Simulation summary

Formula  Case  Functional  Remark  0 K thermochemical threshold energy [eV]
the gas-phase dissociative electron attachment e⁻ + Mg(NMe2)(OH) → Mg(NMe2) + OH⁻  -  CCSD(T)//ωB97X-D3(BJ)  not checked against measurements  2.97
gas-phase ion-pair formation e⁻ + SnH2Et → SnHEt⁺ + H⁻ + e⁻  -  r²SCAN-D4//ωB97X-D3(BJ)  not checked against measurements  9.18
dissociative ionization of gaseous MoO2ClBr into MoOClBr + O⁺ + 2 e⁻ by electron impact  -  CCSD(T)//ωB97X-D3(BJ)  not checked against measurements; a large triples correction  19.66
the gas-phase dissociative ionization e⁻ + InI2 → InI + I⁺ + 2 e⁻  -  r²SCAN-D4//ωB97X-D3(BJ)  not checked against measurements  11.57
electron-induced dipolar dissociation (DD) of an isolated Ir(NH3) molecule into [NH3]⁺ and Ir⁻  -  PBE0-D3(BJ)//ωB97X-D3(BJ)  not checked against measurements  9.55
gas-phase ion-pair formation e⁻ + SiMe3(dmae) → SiMe3⁻ + dmae⁺ (rearranged) + e⁻  dmae: 2-dimethylaminoethoxo  PBE0-D3(BJ)//ωB97X-D3(BJ)  not checked against measurements  9.00
gas-phase dissociative electron attachment e⁻ + Sn(hmds) → Sn⁻ + hmds  hmds: bis(trimethylsilyl)amido  r²SCAN-D4//ωB97X-D3(BJ)  not checked against measurements  1.74
process e⁻ + IrCl3(OH) → IrCl3 + OH⁻ (dissociative attachment, gas phase)  -  PBE0-D3(BJ)//ωB97X-D3(BJ)  not checked against measurements  0.95